Calculated properties

According to transition-state theory on ωB97M-V//r²SCAN+rVV10, the reaction O-H* + Ru(acac)2(CO)2 → O-Ru(acac)(CO)2* + Hacac (Ru(acac)2(CO)2 = bis(acetylacetonato)dicarbonylruthenium) at a full inhibitor layer of (dimethylamino)trimethylsilane (bound by SiMe3(NMe2) + H* → SiC3H9* + C2H7N; 2.8 per nm²), less one molecule per cell, on amorphous SiO2 with 4.1 OH per nm² (1.45 nm² cell, gas at 10 Pa) (remark: not checked against measurements; crowded by its periodic images; from a constrained structure, not a true saddle; one patch of a glass that a learned potential made; the slab has a lower form; the top may be a constrained point on the way into the layer; with estimated vibrations) has a log10 of the site-normalized net reaction rate in s⁻¹ at 150 °C, with competing channels neglected of -11.1, a log10 of the site-normalized net reaction rate in s⁻¹ at 250 °C, with competing channels neglected of -9.7 and a log10 of the site-normalized net reaction rate in s⁻¹ at 350 °C, with competing channels neglected of -8.8.